First-principles data

binary-encounter-Bethe (BEB) theory on G0W0 levels//ωB97X-D3(BJ) gives gaseous GeMe2(SiH3) (name: dimethyl(silyl)germanium) (remark: not checked against measurements) a total electron ionization cross section at 8 eV of 0.0909 Å², a total electron ionization cross section at 10 eV of 0.499 Å², a total electron ionization cross section at 12 eV of 1.32 Å², a total electron ionization cross section at 15 eV of 3.29 Å², a total electron ionization cross section at 20 eV of 7.21 Å² and a total electron ionization cross section at 30 eV of 12.2 Å².

hybrid DFT (HSE06) gives oxygen vacancy in amorphous indium–tungsten oxide (In:W atomic ratio 14:1) (mean for 9 oxygen sites, each surrounded by 4 In) (remark: a learned potential made the glass; probably too shallow; leaves out levels buried in the valence band; some of its traps are shallow in r2SCAN, and may ionise in a larger cell) a filled KS defect level referenced to the conduction-band minimum, charge 0 of -0.97 eV.

hybrid DFT (HSE06) gives a pair made of an Al substitutional on La and a native O interstitial in hexagonal lanthanum oxide (space group P$\bar{3}$m1, no. 164) (charge +1, spin 1/2, about C1 symmetry, nucleus: O with 1 Al at 1.83 Å and 3 La at 2.49 to 2.58 Å, 2.4 Å from the atom with the most spin) an isotropic ¹⁷O HFCC of -23.4 MHz, an anisotropic ¹⁷O hyperfine coupling constant b (A∥ = a + 2b) of -18.3 MHz, an electric quadrupole interaction constant eQV_zz/h of O-17 of -1.50 MHz, an electric field gradient asymmetry parameter of 0.67, an integrated spin magnetization in the atom's Voronoi volume of 0.107 electrons and an atomic s spin population ρ$_{s}$ (PAW sphere) of 0.004 electrons.

RPA@PBEsol//r2SCAN+rVV10 gives the reaction HF(g) → HF(surface, split or whole) on rearranged configuration of a-SiO$_{2}$ with surface OH after HF adsorption at 1.4 molecules/nm² (A = 1.45 nm² per surface cell) (remark: not checked against measurements; a rebuilt layer, which a real surface needn't reach; one patch of a glass that a learned potential made) a mean reaction energy between zero coverage and this coverage of -1.04 eV.

DFT (PBEsol) predicts that the solute Ge on the (110) surface of Mo (space group Im-3m) (unreconstructed, with the step along [1-11], on the vicinal (5 4 -1) surface with terraces 11.5 Å wide, one Ge per 8.1 Å of step, with Ge in place of a top-layer Mo atom at the step's foot) (remark: converged only to about 0.04 eV) has a work-function shift Δφ with respect to the clean surface of 0.00 eV.

r2SCAN-D4/SMD//B3LYP-D4 predicts that the aq. reaction producing CH$_{3}$COOH + SiH$_{2}$(OH)(NH$_{2}$) from CH$_{3}$C(O)OOH + SiH$_{3}$(NH$_{2}$) (pure water as a continuum only, non-dissociated solutes at 1 mol/L) (remark: checked against only a few measurements) has a Gibbs free energy change for the reaction at 25 °C of -429.5 kJ mol⁻¹.

hybrid DFT (HSE06) predicts that Mn on Sr's site in cubic SrTiO3 (space group Pm-3m) (remark: the carriers may be the host's own; a charge may not be stable; this method missed its lab check) has a highest stable charge state of 3 e.

r2SCAN with half a core hole predicts that the mean spectrum of 64 random O atoms in amorphous InGaZnO$_{4}$ quenched at 3 K/ps (defects: none, broadening: 1 eV, energy calibration: ZnO peak (expt.)) (remark: not checked against measurements; a learned potential made the glass) has an O K-edge σ$_{abs}$ at peak 1 of 2 of 0.94 Mb and a σ$_{abs}$ at O K-edge peak 2 of 2 of 0.95 Mb.

r2SCAN-D4//ωB97X-D3(BJ) predicts that the gas-phase oxidative addition IrCp(CO) + GeH4 → IrH(GeH3)Cp(CO) (remark: the same calculation in ωB97M-V missed its lab check on transition metals' reaction enthalpies; strong spin-orbit coupling is left out) has a ΔH$_{rxn}$ at 298 K of -282.2 kJ mol⁻¹.

HSE06 ΔSCF on r2SCAN+rVV10 geometries predicts that a surface Hf atom (bonded to 4 O and 3 Cl, and to F of the adsorbate; 2.0 Å below the adsorbate-free surface's top heavy atom) beside reacted HF (split into F (on Hf) and H (on Cl)) on chlorinated m-HfO$_{2}$($\bar{1}$11) slab with Cl densities of 2.3 nm⁻² (terminal) and 6.9 nm⁻² (bridging) (adsorbed at an areal density of 0.76/nm²) (remark: its lab check passed, but had no case like this; other products may be lower; less sure for a transition metal in a compound) has a Hf 4f7/2 chemical shift referenced to the substrate's own Hf 4f7/2 line of 0.42 eV.

hybrid DFT (HSE06) gives C_O + H near the interface of amorphous HfO$_{2}$ on amorphous InGa$_{3}$Zn$_{2}$O$_{8}$ (distance from interface 1 into the amorphous InGa$_{3}$Zn$_{2}$O$_{8}$: 1.9 Å) (remark: one site in one model; the passivant doesn't stay bonded at the defect; its depth differs with its charge) a net spin moment of the cell at charge +5 of 0.00 μ_B.

PBEsol ΔSCF on r2SCAN geometries gives Li on Zn's site next to a vacancy of Se in zinc-blende ZnSe (space group F-43m) (charge -1, atom: Li with 3 Se at 2.47 Å, part of the defect) (remark: such values missed their lab check, which had only other elements) a Li 1s core-level shift with respect to Li_Zn in the -1 charge state of 0.86 eV.